Computed values

Task: estimate the ωB97M-V/C-PCM//B3LYP-D4 result for aqueous Si–Si hydrolysis of the silicon model cluster Si(OH)3–SiH3 (in neat water with 6 additional explicit waters, associative route) (remark: this method missed its lab check).
Answer: Gibbs energy of the reactant complex relative to the separated reactants (25 °C) 7.1 kJ/mol, Gibbs energy of the intermediate relative to the separated reactants (adduct, 25 °C) 83.4 kJ/mol, Gibbs energy of the second transition state relative to the separated reactants (Si-Si breaks and H transfer, 25 °C) 95.0 kJ/mol and Gibbs energy of the product complex relative to the separated reactants (25 °C) -107.8 kJ/mol

Q: What does ωB97M-V/C-PCM//B3LYP-D4 give for the aqueous cleavage of the Si-O bond of Si(CH3)3-OSi(OH)3 (a cluster model of a silylated oxide or low-k film) by water (helped by NH4⁺) (explicit solvation by 3 extra waters, 1 molar etchant, direct channel, not via an adduct) (remark: this method missed its lab check)?
A: The Gibbs energy of the reactant complex relative to the separated reactants (25 °C) is 27.1 kJ/mol, the Gibbs energy of the transition state relative to the separated reactants (Si-O forms, Si-O breaks and 2 H transfers, 25 °C) is 137.2 kJ/mol and the Gibbs energy of the product complex relative to the separated reactants (25 °C) is 36.7 kJ/mol.

Task: estimate the ωB97M-V/C-PCM//B3LYP-D4 result for Ga(OH)F(H2O)–OGa(OH)2(H2O) + H3O⁺(aq) (Ga–O acid hydrolysis, Ga2O3 cluster model) (with 3 extra water molecules treated explicitly, 1 mol L⁻¹ etchant, via hydrolysis) (remark: this method missed its lab check; includes the metal's uptake of water; the metal may hold too few waters; forms with a further bridge, which can be much lower, were left out).
Answer: Gibbs energy of the reactant complex relative to the separated reactants (25 °C) -10.0 kJ/mol, Gibbs energy of the transition state relative to the separated reactants (Ga-O breaks, 25 °C) 30.7 kJ/mol and Gibbs energy of the product complex relative to the separated reactants (25 °C) 2.9 kJ/mol

Task: estimate the r²SCAN-D4/SMD//B3LYP-D4 result for GeH(GeH3)2-H oxidation at the Ge-H bond (Ge cluster model, oxidant: Br2, solvent: water) (3 further explicit waters, etchant at 1 mol/L) (remark: this method missed its lab check).
Answer: Gibbs energy of the reactant complex relative to the separated reactants (25 °C) 23.2 kJ/mol and Gibbs energy of the product complex relative to the separated reactants (25 °C) -201.7 kJ/mol

Task: estimate the PBE0-D3(BJ)/SMD//B3LYP-D4 result for the aqueous cleavage of the Si-O bond of Si(OH)3-OAs(OH)2 (a cluster model of arsenic-doped oxide) by water (helped by H3PO4) (3 added explicit waters, c(etchant) = 1 mol/L, along the associative path) (remark: this method missed its lab check).
Answer: Gibbs energy of the reactant complex relative to the separated reactants (25 °C) 13.9 kJ/mol, Gibbs energy of the first intermediate relative to the separated reactants (adduct, 25 °C) 53.9 kJ/mol, Gibbs energy of the second transition state relative to the separated reactants (H transfer, 25 °C) 66.8 kJ/mol, Gibbs energy of the second intermediate relative to the separated reactants (adduct, 25 °C) 68.1 kJ/mol, Gibbs energy of the third transition state relative to the separated reactants (Si-O breaks and 2 H transfers, 25 °C) 68.4 kJ/mol and Gibbs energy of the product complex relative to the separated reactants (25 °C) 14.2 kJ/mol

Task: estimate the r²SCAN-D4/SMD//B3LYP-D4 result for the aqueous-phase scission of the Si-C linkage by F⁻ in the SiF3-CH3 cluster representing a low-κ organosilicate dielectric (3 added explicit waters, c(etchant) = 1 mol/L, along the associative path) (remark: this method missed its lab check).
Answer: Gibbs energy of the reactant complex relative to the separated reactants (25 °C) 33.3 kJ/mol, Gibbs energy of the first transition state relative to the separated reactants (Si-F forms and Si-O forms, 25 °C) 88.8 kJ/mol, Gibbs energy of the intermediate relative to the separated reactants (adduct, 25 °C) 18.8 kJ/mol, Gibbs energy of the second transition state relative to the separated reactants (Si-C breaks and H transfer, 25 °C) 107.9 kJ/mol and Gibbs energy of the product complex relative to the separated reactants (25 °C) -106.8 kJ/mol

Task: estimate the ωB97M-V/C-PCM//B3LYP-D4 result for the acid hydrolysis of the Si–Si bond in the silicon cluster model Si(SiH3)(OH)2-SiH3 by H3O⁺ in aqueous solution (explicit solvation by 3 extra waters, 1 molar etchant, direct channel, not via an adduct) (remark: this method missed its lab check; probably too high, as the hydronium must stay beside the bond).
Answer: Gibbs energy of the reactant complex relative to the separated reactants (25 °C) 30.5 kJ/mol, Gibbs energy of the transition state relative to the separated reactants (Si-O forms, Si-Si breaks and 3 H transfers, 25 °C) 155.9 kJ/mol and Gibbs energy of the product complex relative to the separated reactants (25 °C) -65.1 kJ/mol

Q: What does PBE0-D3(BJ)/SMD//B3LYP-D4 give for Si–O hydrolysis (cluster: Si(OH)3-OSiH3, model for: SiO2, reagent and solvent: water) (no further explicit waters, etchant at 1 mol/L, associative path) (remark: this method missed its lab check)?
A: The Gibbs energy of the reactant complex relative to the separated reactants (25 °C) is 5.9 kJ/mol, the Gibbs energy of the first transition state relative to the separated reactants (Si-O forms, 25 °C) is 104.7 kJ/mol, the Gibbs energy of the intermediate relative to the separated reactants (adduct, 25 °C) is 100.0 kJ/mol, the Gibbs energy of the second transition state relative to the separated reactants (Si-O breaks and H transfer, 25 °C) is 139.4 kJ/mol and the Gibbs energy of the product complex relative to the separated reactants (25 °C) is 27.4 kJ/mol.

Task: estimate the ωB97M-V/SMD//B3LYP-D4 result for the aqueous cleavage of the W-O bond of WO2(OH)-OWO2OH (a cluster model of WO3) by NH3 (3 further explicit waters, etchant at 1 mol/L, a path on which the metal first binds the new group) (remark: this method missed its lab check; includes the metal's uptake of water; the metal may hold too few waters; forms with a further bridge, which can be much lower, were left out).
Answer: Gibbs energy of the reactant complex relative to the separated reactants (25 °C) -46.8 kJ/mol, Gibbs energy of the first transition state relative to the separated reactants (W-N forms and H transfer, 25 °C) 22.8 kJ/mol, Gibbs energy of the intermediate relative to the separated reactants (with the bond whole and a new group other than water on the metal, 25 °C) -50.6 kJ/mol, Gibbs energy of the second transition state relative to the separated reactants (W-O breaks, 25 °C) 8.3 kJ/mol and Gibbs energy of the product complex relative to the separated reactants (25 °C) -30.4 kJ/mol

Task: estimate the LC-ωPBE-D3(BJ)/SMD//B3LYP-D4 result for the aqueous cleavage of the Si-Ge bond of Si(GeH3)3-GeH3 (a cluster model of SiGe) by HF (3 further explicit waters, etchant at 1 mol/L, associative path) (remark: this method missed its lab check).
Answer: Gibbs energy of the reactant complex relative to the separated reactants (25 °C) 26.2 kJ/mol, Gibbs energy of the first transition state relative to the separated reactants (Si-F forms and 2 H transfers, 25 °C) 114.5 kJ/mol, Gibbs energy of the first intermediate relative to the separated reactants (adduct, 25 °C) 98.7 kJ/mol, Gibbs energy of the second intermediate relative to the separated reactants (with the bond broken and a new group on the center, 25 °C) 126.8 kJ/mol, Gibbs energy of the third transition state relative to the separated reactants (2 H transfers, 25 °C) 130.5 kJ/mol and Gibbs energy of the product complex relative to the separated reactants (25 °C) -6.3 kJ/mol

Q: What does PBE0-D3(BJ)/SMD//B3LYP-D4 give for aqueous-phase Si–N bond breaking by HCl in silicon nitride modeled by the Si(NH2)2(OH)-NHSiH3 cluster (microsolvated by 3 additional H2O, c(preassociated etchant) = 1 mol/L, associative path) (remark: this method missed its lab check)?
A: The Gibbs energy of the reactant complex relative to the separated reactants (25 °C) is -37.3 kJ/mol, the Gibbs energy of the first transition state relative to the separated reactants (Si-O forms and 3 H transfers, 25 °C) is 18.5 kJ/mol, the Gibbs energy of the first intermediate relative to the separated reactants (adduct, 25 °C) is -82.5 kJ/mol, the Gibbs energy of the second transition state relative to the separated reactants (3 H transfers, 25 °C) is -2.0 kJ/mol, the Gibbs energy of the second intermediate relative to the separated reactants (adduct, 25 °C) is -50.1 kJ/mol and the Gibbs energy of the third transition state relative to the separated reactants (Si-Cl forms, 25 °C) is 24.9 kJ/mol.

Task: estimate the ωB97M-V/SMD//B3LYP-D4 result for the aqueous cleavage of the Si-O bond of Si(OSi(OH)3)(OH)2-OSi(OH)3 (a cluster model of SiO2) by H3PO4 (3 added explicit waters, c(etchant) = 1 mol/L, along the associative path) (remark: this method missed its lab check).
Answer: Gibbs energy of the reactant complex relative to the separated reactants (25 °C) 13.2 kJ/mol, Gibbs energy of the first transition state relative to the separated reactants (Si-O forms, 25 °C) 62.0 kJ/mol, Gibbs energy of the intermediate relative to the separated reactants (adduct, 25 °C) 55.1 kJ/mol, Gibbs energy of the second transition state relative to the separated reactants (Si-O breaks and H transfer, 25 °C) 63.3 kJ/mol and Gibbs energy of the product complex relative to the separated reactants (25 °C) 20.4 kJ/mol

Task: estimate the LC-ωPBE-D3(BJ)/SMD//B3LYP-D4 result for H2O2 oxidation of the Si–H bond of the Si model cluster Si(SiH3)2(OH)–H in water (3 additional explicit water molecules, 1 M etchant, stepwise oxidation) (remark: this method missed its lab check).
Answer: Gibbs energy of the reactant complex relative to the separated reactants (25 °C) 24.2 kJ/mol, Gibbs energy of the first transition state relative to the separated reactants (Si-O forms and 3 H transfers, 25 °C) 87.7 kJ/mol, Gibbs energy of the intermediate relative to the separated reactants (adduct, 25 °C) 34.5 kJ/mol, Gibbs energy of the second transition state relative to the separated reactants (H-O forms, Si-H breaks, O-O breaks and 2 H transfers, 25 °C) 150.3 kJ/mol and Gibbs energy of the product complex relative to the separated reactants (25 °C) -419.9 kJ/mol

Task: estimate the r²SCAN-D4/SMD//B3LYP-D4 result for Si–Ge hydrolysis (cluster: SiH2(OH)-GeH3, model for: SiGe, reagent and solvent: water) (in neat water with 3 additional explicit waters, associative route) (remark: this method missed its lab check).
Answer: Gibbs energy of the reactant complex relative to the separated reactants (25 °C) 11.7 kJ/mol, Gibbs energy of the first intermediate relative to the separated reactants (adduct, 25 °C) 78.2 kJ/mol, Gibbs energy of the second intermediate relative to the separated reactants (with the bond broken and a new group on the center, 25 °C) 44.0 kJ/mol, Gibbs energy of the third transition state relative to the separated reactants (2 H transfers, 25 °C) 43.8 kJ/mol and Gibbs energy of the product complex relative to the separated reactants (25 °C) -72.1 kJ/mol

Task: estimate the DLPNO-CCSD(T)/CBS//B3LYP-D4 plus ωB97M-V/SMD solvation result for the aqueous reaction Si(NHSiH3)2(OH)-NHSiH3 + HF2⁻ (Si–N scission, SiN_x cluster model) (3 added explicit waters, c(etchant) = 1 mol/L, along the associative path) (remark: this method missed its lab check).
Answer: Gibbs energy of the reactant complex relative to the separated reactants (25 °C) 19.5 kJ/mol, Gibbs energy of the first transition state relative to the separated reactants (Si-F forms, 25 °C) 60.8 kJ/mol, Gibbs energy of the first intermediate relative to the separated reactants (adduct, 25 °C) 28.1 kJ/mol, Gibbs energy of the second transition state relative to the separated reactants (2 H transfers, 25 °C) 53.7 kJ/mol, Gibbs energy of the second intermediate relative to the separated reactants (adduct, 25 °C) -2.9 kJ/mol and Gibbs energy of the third transition state relative to the separated reactants (Si-N breaks, 25 °C) 7.4 kJ/mol

Q: What does r²SCAN-D4/SMD//B3LYP-D4 give for the hydrolysis of the Si–O bond in SiH2(OH)–OSiH3 (hydrogen silsesquioxane cluster model) in water (in neat water with 3 additional explicit waters, associative route) (remark: this method missed its lab check)?
A: The Gibbs energy of the reactant complex relative to the separated reactants (25 °C) is 13.0 kJ/mol, the Gibbs energy of the intermediate relative to the separated reactants (adduct, 25 °C) is 70.2 kJ/mol and the Gibbs energy of the product complex relative to the separated reactants (25 °C) is 17.9 kJ/mol.

Q: What does ωB97M-V/C-PCM//B3LYP-D4 give for the aqueous cleavage of the Hf-O bond of Hf(OH)3-OSi(OH)3 (a cluster model of a silicate of Hf) by HF (3 further explicit waters, etchant at 1 mol/L, a path on which the metal first binds the new group) (remark: this method missed its lab check; includes the metal's uptake of water; the metal may hold too few waters; forms with a further bridge, which can be much lower, were left out)?
A: The Gibbs energy of the reactant complex relative to the separated reactants (25 °C) is -72.4 kJ/mol, the Gibbs energy of the first transition state relative to the separated reactants (Hf-F forms, 25 °C) is -1.2 kJ/mol, the Gibbs energy of the first intermediate relative to the separated reactants (with the bond whole and a new group other than water on the metal, 25 °C) is -112.7 kJ/mol, the Gibbs energy of the second transition state relative to the separated reactants (2 H transfers, 25 °C) is -69.1 kJ/mol, the Gibbs energy of the second intermediate relative to the separated reactants (with the bond whole and a new group other than water on the metal, 25 °C) is -78.3 kJ/mol and the Gibbs energy of the third transition state relative to the separated reactants (Hf-O breaks, 25 °C) is -38.0 kJ/mol.

Task: estimate the LC-ωPBE-D3(BJ)/SMD//B3LYP-D4 result for aq. HO2⁻ oxidation of Ge(SiH3)F2-SiH3 (Ge-Si bond, cluster model for SiGe) (3 additional explicit water molecules, 1 M etchant, stepwise oxidation) (remark: this method missed its lab check).
Answer: Gibbs energy of the reactant complex relative to the separated reactants (25 °C) 12.7 kJ/mol, Gibbs energy of the first intermediate relative to the separated reactants (adduct, 25 °C) -26.7 kJ/mol, Gibbs energy of the second transition state relative to the separated reactants (Si-O forms, Ge-Si breaks and Ge-O breaks, 25 °C) 32.4 kJ/mol, Gibbs energy of the second intermediate relative to the separated reactants (with the bond broken and nothing in its place, 25 °C) -18.4 kJ/mol, Gibbs energy of the third transition state relative to the separated reactants (Ge-O forms and O-O breaks, 25 °C) 38.6 kJ/mol and Gibbs energy of the product complex relative to the separated reactants (25 °C) -498.7 kJ/mol

Task: estimate the PBE0-D3(BJ)/SMD//B3LYP-D4 result for the aqueous cleavage of the Hf-O bond of Hf(OH)3-OY(OH)2(H2O) (a cluster model of doped or mixed HfO2) by OH⁻ (with 3 extra water molecules treated explicitly, 1 mol L⁻¹ etchant, via hydrolysis) (remark: this method missed its lab check; includes the metal's uptake of water; the metal may hold too few waters; forms with a further bridge, which can be much lower, were left out).
Answer: Gibbs energy of the reactant complex relative to the separated reactants (25 °C) -100.3 kJ/mol, Gibbs energy of the transition state relative to the separated reactants (Hf-O breaks, 25 °C) -43.7 kJ/mol and Gibbs energy of the product complex relative to the separated reactants (25 °C) -57.3 kJ/mol

Q: What does PBE0-D3(BJ)/SMD//B3LYP-D4 give for the aqueous cleavage of the Si-N bond of Si(OSi(OH)3)(OH)2-NHSiH3 (a cluster model of nitride with silica on it) by OH⁻ (3 further explicit waters, etchant at 1 mol/L, associative path) (remark: this method missed its lab check)?
A: The Gibbs energy of the reactant complex relative to the separated reactants (25 °C) is -31.2 kJ/mol, the Gibbs energy of the first transition state relative to the separated reactants (Si-O forms and H transfer, 25 °C) is 22.2 kJ/mol, the Gibbs energy of the first intermediate relative to the separated reactants (adduct, 25 °C) is 4.3 kJ/mol, the Gibbs energy of the second transition state relative to the separated reactants (H transfer, 25 °C) is 28.8 kJ/mol, the Gibbs energy of the second intermediate relative to the separated reactants (adduct, 25 °C) is 3.4 kJ/mol and the Gibbs energy of the product complex relative to the separated reactants (25 °C) is -54.0 kJ/mol.

Q: What does LC-ωPBE-D3(BJ)/SMD//B3LYP-D4 give for Ge–O bond cleavage in GeH2(SiH3)-OH (a cluster model of SiGe) by HF together with H3O⁺ in aqueous solution (microsolvated by 3 additional H2O, c(preassociated etchant) = 1 mol/L, associative path) (remark: this method missed its lab check)?
A: The Gibbs energy of the reactant complex relative to the separated reactants (25 °C) is 16.6 kJ/mol, the Gibbs energy of the intermediate relative to the separated reactants (adduct, 25 °C) is 8.7 kJ/mol and the Gibbs energy of the product complex relative to the separated reactants (25 °C) is 4.0 kJ/mol.

Task: estimate the PBE0-D3(BJ)/SMD//B3LYP-D4 result for the aqueous cleavage of the Si-Si bond of SiH-Si at a corner of a ten-atom cage cut from silicon and capped with H, as on a (111) face (a cluster model of silicon) by F⁻ (3 added explicit waters, c(etchant) = 1 mol/L, along the associative path) (remark: this method missed its lab check).
Answer: Gibbs energy of the reactant complex relative to the separated reactants (25 °C) 32.2 kJ/mol, Gibbs energy of the first transition state relative to the separated reactants (Si-F forms, 25 °C) 77.7 kJ/mol, Gibbs energy of the first intermediate relative to the separated reactants (adduct, 25 °C) 62.7 kJ/mol, Gibbs energy of the second intermediate relative to the separated reactants (with the bond broken and a new group on the center, 25 °C) 95.8 kJ/mol, Gibbs energy of the third intermediate relative to the separated reactants (with the bond broken and a new group on the center, 25 °C) 115.5 kJ/mol and Gibbs energy of the fourth transition state relative to the separated reactants (H transfer, 25 °C) 116.5 kJ/mol

Task: estimate the ωB97M-V/SMD//B3LYP-D4 result for aqueous-phase scission of the indium–phosphorus bond in InCl2(H2O)-PH2 (a molecular model for InP) by HBr (route starting with metal binding of the new group, in 1 M pre-associated etchant with 3 extra explicit solvent waters) (remark: this method missed its lab check; includes the metal's uptake of water; the metal may hold too few waters).
Answer: Gibbs energy of the reactant complex relative to the separated reactants (25 °C) 15.4 kJ/mol, Gibbs energy of the first transition state relative to the separated reactants (In-Br forms, 25 °C) 25.3 kJ/mol, Gibbs energy of the first intermediate relative to the separated reactants (with the bond whole and a new group other than water on the metal, 25 °C) -10.8 kJ/mol, Gibbs energy of the second transition state relative to the separated reactants (H transfer, 25 °C) 35.9 kJ/mol, Gibbs energy of the second intermediate relative to the separated reactants (with the bond whole and a new group other than water on the metal, 25 °C) -25.5 kJ/mol and Gibbs energy of the third transition state relative to the separated reactants (In-P breaks, 25 °C) -20.4 kJ/mol

Q: What does ωB97M-V/C-PCM//B3LYP-D4 give for the aqueous cleavage of the Si-N bond of Si(NHSiH3)2(OH)-NHSiH3 (a cluster model of silicon nitride) by water (helped by NH3) (3 further explicit waters, etchant at 1 mol/L, associative path) (remark: this method missed its lab check)?
A: The Gibbs energy of the reactant complex relative to the separated reactants (25 °C) is 26.5 kJ/mol, the Gibbs energy of the first transition state relative to the separated reactants (Si-O forms, 25 °C) is 61.7 kJ/mol, the Gibbs energy of the first intermediate relative to the separated reactants (adduct, 25 °C) is 61.1 kJ/mol, the Gibbs energy of the second transition state relative to the separated reactants (H transfer, 25 °C) is 66.8 kJ/mol, the Gibbs energy of the second intermediate relative to the separated reactants (adduct, 25 °C) is 69.3 kJ/mol and the Gibbs energy of the third transition state relative to the separated reactants (H transfer, 25 °C) is 80.2 kJ/mol.

Q: What does LC-ωPBE-D3(BJ)/SMD//B3LYP-D4 give for Ge–O bond cleavage by aqueous Cl⁻ in Ge(OH)3-OSiH3 (a cluster model of SiGe oxide) (3 added explicit waters, c(etchant) = 1 mol/L, along the associative path) (remark: this method missed its lab check)?
A: The Gibbs energy of the reactant complex relative to the separated reactants (25 °C) is 10.6 kJ/mol, the Gibbs energy of the first transition state relative to the separated reactants (Ge-Cl forms, 25 °C) is 41.1 kJ/mol, the Gibbs energy of the intermediate relative to the separated reactants (adduct, 25 °C) is 37.1 kJ/mol, the Gibbs energy of the second transition state relative to the separated reactants (Ge-O breaks, 25 °C) is 82.7 kJ/mol and the Gibbs energy of the product complex relative to the separated reactants (25 °C) is 40.9 kJ/mol.

Q: What does ωB97M-V/SMD//B3LYP-D4 give for Hf–O bond cleavage in Hf(OH)3-OHf(OH)3 (a cluster model of HfO2) by OH⁻ in aqueous solution (with 3 extra water molecules treated explicitly, 1 mol L⁻¹ etchant, via hydrolysis) (remark: this method missed its lab check; includes the metal's uptake of water; the metal may hold too few waters; forms with a further bridge, which can be much lower, were left out)?
A: The Gibbs energy of the reactant complex relative to the separated reactants (25 °C) is -151.1 kJ/mol, the Gibbs energy of the transition state relative to the separated reactants (Hf-O breaks, 25 °C) is -95.5 kJ/mol and the Gibbs energy of the product complex relative to the separated reactants (25 °C) is -96.2 kJ/mol.

Task: estimate the PBE0-D3(BJ)/SMD//B3LYP-D4 result for Si–N bond cleavage in Si(NH2)2(OH)-N(SiH3)2 (silicon nitride cluster model) via acid hydrolysis with aqueous H3O⁺ (3 added explicit waters, c(etchant) = 1 mol/L, along the associative path) (remark: this method missed its lab check).
Answer: Gibbs energy of the reactant complex relative to the separated reactants (25 °C) -17.6 kJ/mol, Gibbs energy of the first transition state relative to the separated reactants (Si-O forms, 25 °C) 4.9 kJ/mol, Gibbs energy of the first intermediate relative to the separated reactants (adduct, 25 °C) -14.0 kJ/mol, Gibbs energy of the second transition state relative to the separated reactants (3 H transfers, 25 °C) 5.2 kJ/mol, Gibbs energy of the second intermediate relative to the separated reactants (adduct, 25 °C) -63.1 kJ/mol and Gibbs energy of the third transition state relative to the separated reactants (Si-O forms, 25 °C) -25.1 kJ/mol

Task: estimate the r²SCAN-D4/SMD//B3LYP-D4 result for the Si(NHSiH3)3-NH2 + N(CH3)4⁺/OH⁻ reaction in water (Si–N cleavage, silicon nitride cluster model) (microsolvated by 3 additional H2O, c(preassociated etchant) = 1 mol/L, associative path) (remark: this method missed its lab check).
Answer: Gibbs energy of the reactant complex relative to the separated reactants (25 °C) 17.5 kJ/mol, Gibbs energy of the first transition state relative to the separated reactants (Si-O forms, 25 °C) 48.7 kJ/mol, Gibbs energy of the first intermediate relative to the separated reactants (adduct, 25 °C) 20.8 kJ/mol, Gibbs energy of the second transition state relative to the separated reactants (H transfer, 25 °C) 30.9 kJ/mol, Gibbs energy of the second intermediate relative to the separated reactants (adduct, 25 °C) 1.5 kJ/mol and Gibbs energy of the third transition state relative to the separated reactants (Si-N breaks, 25 °C) 3.3 kJ/mol

Task: estimate the ωB97M-V/SMD//B3LYP-D4 result for Si-Si dimer bond cleavage by aqueous HF2⁻ at SiF-Si in the H-terminated nine-atom Si(100) cage cluster model of silicon (3 added explicit waters, c(etchant) = 1 mol/L, along the associative path) (remark: this method missed its lab check).
Answer: Gibbs energy of the reactant complex relative to the separated reactants (25 °C) 30.6 kJ/mol, Gibbs energy of the first transition state relative to the separated reactants (Si-F forms, 25 °C) 43.9 kJ/mol, Gibbs energy of the first intermediate relative to the separated reactants (adduct, 25 °C) 26.9 kJ/mol, Gibbs energy of the second transition state relative to the separated reactants (Si-Si breaks, 25 °C) 35.5 kJ/mol, Gibbs energy of the second intermediate relative to the separated reactants (with the bond broken and a new group on the center, 25 °C) 35.0 kJ/mol and Gibbs energy of the third transition state relative to the separated reactants (Si-O forms and 2 H transfers, 25 °C) 58.1 kJ/mol

Q: What does PBE0-D3(BJ)/SMD//B3LYP-D4 give for In–P hydrolysis (cluster: In(OH)2(H2O)-PH2, model for: InP, reagent and solvent: water) (no further explicit waters, etchant at 1 mol/L, hydrolysis) (remark: this method missed its lab check; includes the metal's uptake of water; the metal may hold too few waters)?
A: The Gibbs energy of the reactant complex relative to the separated reactants (25 °C) is 0.0 kJ/mol, the Gibbs energy of the transition state relative to the separated reactants (In-O forms, In-P breaks and H transfer, 25 °C) is 125.7 kJ/mol and the Gibbs energy of the product complex relative to the separated reactants (25 °C) is 53.1 kJ/mol.

Q: What does PBE0-D3(BJ)/SMD//B3LYP-D4 give for the aqueous cleavage of the Si-O bond of Si(OH)3-OPO(OH)2 (a cluster model of phosphosilicate glass) by H3PO4 (3 further explicit waters, etchant at 1 mol/L, associative path) (remark: this method missed its lab check)?
A: The Gibbs energy of the reactant complex relative to the separated reactants (25 °C) is -20.4 kJ/mol, the Gibbs energy of the first transition state relative to the separated reactants (Si-O forms, 25 °C) is 13.1 kJ/mol, the Gibbs energy of the intermediate relative to the separated reactants (adduct, 25 °C) is 7.8 kJ/mol, the Gibbs energy of the second transition state relative to the separated reactants (Si-O breaks, 25 °C) is 15.7 kJ/mol and the Gibbs energy of the product complex relative to the separated reactants (25 °C) is -14.7 kJ/mol.

Q: What does r²SCAN-D4/SMD//B3LYP-D4 give for Si–O bond cleavage in SiF3-OSi(OSiH3)3 (a cluster model of SiO2) by OH⁻ in aqueous solution (3 added explicit waters, c(etchant) = 1 mol/L, along the associative path) (remark: this method missed its lab check)?
A: The Gibbs energy of the reactant complex relative to the separated reactants (25 °C) is 27.0 kJ/mol, the Gibbs energy of the first intermediate relative to the separated reactants (adduct, 25 °C) is -85.4 kJ/mol, the Gibbs energy of the second transition state relative to the separated reactants (Si-O forms, 25 °C) is -54.2 kJ/mol, the Gibbs energy of the second intermediate relative to the separated reactants (adduct, 25 °C) is -62.6 kJ/mol, the Gibbs energy of the third transition state relative to the separated reactants (Si-O breaks and 3 H transfers, 25 °C) is -28.8 kJ/mol and the Gibbs energy of the product complex relative to the separated reactants (25 °C) is -72.4 kJ/mol.